DFT results

orthorhombic CeAcS3 (Pnma)
functional: r2SCAN+rVV10
formation energy: -2.5 eV per atom

hexagonal Cr5Ge3B (P63/mcm)
functional: DFT (r2SCAN)
formation energy: 0.0 eV per atom

orthorhombic CaAuGaAl (Cmc21)
functional: DFT (r2SCAN)
formation energy: -0.6 eV per atom

monoclinic Sc4RhBi (P21/m)
functional: DFT (r2SCAN)
formation energy: -0.6 eV per atom